Within optB88-vdW//r²SCAN+rVV10, the reaction WF6 → WF5* + F* at a full inhibitor layer of acetylacetone (enol) (bound by Hacac → C5H7O2* + ½ H2; 3.4 per nm²), less one molecule per cell, on clean TiN (100) facet (1.78 nm² periodic slab model) (remark: not checked against measurements) is found to have an energy change of reaction from isolated reactants to adsorbed products of -3.32 eV.